compound	space group	case	theory	result
monoclinic hafnium oxide	-	O-site C complexed with O-site C, charge -2, at a 4-fold site of O and a 3-fold site of O, C1 symmetry, atom: one of the defect's two C, with 1 C and 4 Hf as neighbours	r²SCAN	ωE (stiffest axis, all other atoms clamped) 766 1/cm; middle principal Einstein frequency of the atom with the rest of the lattice held fixed 749 1/cm; ν̃_E (softest axis, all other atoms fixed) 557 1/cm
4H-silicon carbide	No. 186	C-site F complexed with Si-site Ti, 4H polytype, charge +3, C1 symmetry, atom: the defect's F, with 3 Si and 1 Ti as neighbours	PBEsol at r²SCAN's lattice	ωE (stiffest axis, all other atoms clamped) 382 1/cm
beta-Si3N4	P63/m	Mg on Si's site next to a vacancy of N, charge -1, Cs symmetry, atom: the defect's Mg, with 3 N as neighbours	r²SCAN	ωE (stiffest axis, all other atoms clamped) 480 1/cm; middle principal Einstein frequency of the atom with the rest of the lattice held fixed 423 1/cm; ν̃_E (softest axis, all other atoms fixed) 291 1/cm